Simulation summary

| compound | symmetry | system | theory | remark | result |
|---|---|---|---|---|---|
| amorphous MoO3 with 4.1 × 10¹⁴ OH/cm² (model of Mo native oxide) | - | ethanol adsorbed, 1.46 nm² slab cell, gas phase at 10 Pa | transition-state theory on HSE06-D3(BJ)//r2SCAN+rVV10 | not checked against measurements; one patch of a glass that a learned potential made | base-10 logarithm of the equilibrium fractional coverage of the intact adsorbate at 250 °C, without reactions -3.3 |
| isolated neutral Be–Au diatomic system | - | unrestricted formalism, lowest electronic state obtained | scalar-relativistic r2SCAN | - | N↑ − N↓ at 0.45 Å separation 1; N↑ − N↓ at 0.5 Å separation 1; N↑ − N↓ at 0.6 Å separation 1; N↑ − N↓ at 0.7 Å separation 1; N↑ − N↓ at 0.8 Å separation 1; N↑ − N↓ at 0.9 Å separation 1 |
| α-quartz silica | - | Si self-interstitial, charge +3, spin 1/2, about C1 symmetry, nucleus: O with 2 Si at 1.62 to 1.65 Å, 2.53 Å from the atom with the most spin | HSE06 | this charge is never the stable one | isotropic part of the ¹⁷O hyperfine tensor -103 MHz; A_dip(¹⁷O) (A∥ = A_iso + 2A_dip) -13.0 MHz; ¹⁷O quadrupolar coupling constant C_Q -4.41 MHz; asymmetry parameter η 0.70; site spin magnetisation (Voronoi-cell integration) 0.099 electrons; PAW-sphere s spin population of the atom 0.012 electrons |
| pristine NiSi(010) in the Pnma setting with b as the smallest lattice parameter | - | Cl atom (in CH3AlCl; bonded to Al, and to Ni of the surface) of reacted AlMe2Cl (split into CH3AlCl (on Ni and Si) and CH3 (on Si)), coverage = 0.89/nm2 | PBEsol ΔSCF on r2SCAN+rVV10 geometries | not checked against measurements; the thin slab distorts; the surface is metastable, as it has a lower form; other products may be lower | core-level Cl 2p3/2 binding-energy shift (relative to Cl bonded to Al in gaseous AlMe2Cl, after adding the adsorbate-free surface's work function) -1.76 eV |
| N on O's site in amorphous In-Ga-Zn oxide (In:Ga:Zn = 2:1:3) | - | at an O site originally bonded to Zn at 1.94 Å, Zn at 1.97 Å, In at 2.12 Å, In at 2.27 Å | DD-PBE0 | a learned potential made the glass; not checked against measurements, and a related check on crystals missed; a single hole may be bound too weakly; one site in one model | (+1/0) donor level below the conduction band 1.12 eV; (0/-1) acceptor level below the conduction band 1.15 eV; (+1/0) donor level above the valence band 1.90 eV; (0/-1) acceptor level above the valence band 1.87 eV |
| the reaction N2H4* + Br* → NH2NH* + HBr* on N/Ti-terminated TiN(100) | - | - | harmonic transition-state theory on optB88-vdW//rev-vdW-DF2 | the same calculation in rev-vdW-DF2 missed its lab check on barriers; freeing the products takes more than this barrier; a lower minimum lies just before the saddle; only an estimate, as no saddle converged; a reactant or product has no intact minimum | log10 k_fwd (s⁻¹ per site, unit coverages) at 200 °C -0.3; log10 k_fwd (s⁻¹ per site, unit coverages) at 300 °C 2.3; log10 k_fwd (s⁻¹ per site, unit coverages) at 400 °C 4.1 |
| dissociation of adsorbed CH3C(C)NH2 into adsorbed CH2C(C)NH2 and H on Co(0001) | - | - | r2SCAN+rVV10//rev-vdW-DF2 | not checked against measurements | energy change of the surface reaction, each species adsorbed on its own -0.06 eV |
| clean RuAl(110) | - | C atom (bonded to 3 F and C; one of 2 alike) of intact adsorbed hexafluoroacetylacetone (enol), coverage = 1.00/nm2 | PBEsol ΔSCF on r2SCAN+rVV10 geometries | its lab check passed, but had no case like this | Fermi-referenced C 1s XPS binding energy calibrated to a single measured peak 291.34 eV |
| α-alumina | R-3c | substitutional Fe impurity at the Al site, charge -1, spin 2, about C1 symmetry, nucleus: Al with 6 O at 1.86 to 1.99 Å, 3.44 Å from the atom with the most spin | PBEsol on HSE06 geometries | - | quadrupole coupling constant C_Q(²⁷Al) -4.83 MHz; site spin magnetisation (Voronoi-cell integration) 0.003 electrons |
| the aqueous cleavage of the Si-O bond of Si(OH)3-OH by acid hydrolysis with H3O⁺ | - | 3 further explicit waters, etchant at 1 mol/L, associative path | DLPNO-CCSD(T)/CBS//B3LYP-D4 plus ωB97M-V/SMD solvation | this method missed its lab check; probably too high, as the hydronium must stay beside the bond | largest free energy barrier at 25 °C measured from the reactants or any preceding minimum 72.2 kJ/mol; log10 of the reaction rate per bond in 1/s from the Eyring equation at 25 °C with 1 M etchant 0.1 |
| acid dissociation [VOF4(H2O)]⁻ ⇌ [VOF4(OH)]²⁻ + H⁺ in aqueous solution | - | - | ωB97M-V/SMD//B3LYP-D4 with 12 explicit outer waters plus a DLPNO-CCSD(T) correction found without them | the same calculation in ωB97M-V/SMD missed its lab check; the method's mean absolute error on like measurements is 1.9 log units; a large T1 diagnostic | pKa (25 °C) 7.4 |
| polar Pca2_1 Hf0.5Zr0.5O2(111) slab between the (0001) faces of two ruthenium electrodes shorted together | - | 6 cation planes thick, ordered alloy, hcp Ru strained to fit the film, abrupt single-domain model, polarization counted from cubic fluorite, with 1 O added for each outermost cation at its top interface, polarized toward the top interface | r2SCAN+rVV10 | not checked against measurements | P_z(mid-film structure) − P_z(cubic fluorite) at zero field 39.5 μC/cm2; displacement field D in the middle of the film 41.9 μC/cm2; out-of-plane lattice strain in the center of the film relative to bulk under the same in-plane strain 0.0 %; average out-of-plane polar cation–anion displacement in the bulk 0.17 angstrom |
| bare Mo(110) | - | surface Mo atom (bonded to 10 Mo, and to C and O of the adsorbate; 0.1 Å above the adsorbate-free surface's top heavy atom) beside intact adsorbed EtCOOH, coverage 0.89 per nm² | RPBE ΔSCF on r2SCAN+rVV10 geometries | its lab check passed, but had no case like this | Fermi-referenced Mo 3d5/2 XPS binding energy calibrated to a single measured peak 227.77 eV; Mo 3d5/2 core-level shift with respect to the substrate line -0.12 eV |
| fcc aluminum | - | substitutional Zr | PBEsol | this method missed its lab check | defect relaxation volume 7.4 Å³; dE_f/dε for biaxial strain in the (111) plane, tension positive -42 meV/%; formation energy change per unit tensile strain under [100] uniaxial stress -11 meV/% |
| wurtzite aluminum nitride | P63mc | interstitial Pd atom, at the chemical-potential limit giving the lowest formation energy, Δμ(Pd) = -0.13 eV (elemental reference) | r2SCAN with HSE06 band edges | a lower state may be missing; the defect may not keep this charge in a larger cell; not checked against measurements | formation energy (charge -3, Fermi level at VBM) 24.83 eV |
| amorphous In-Zn oxide (In:Zn = 1:5) | - | Zn atom (bonded to 4 O at 1.90 to 2.01 Å), defect-free, quenched sample 2 | HSE06 on r2SCAN geometries | such values missed their lab check; a learned potential made the glass | ⁶⁷Zn quadrupolar coupling constant C_Q -23.4 MHz |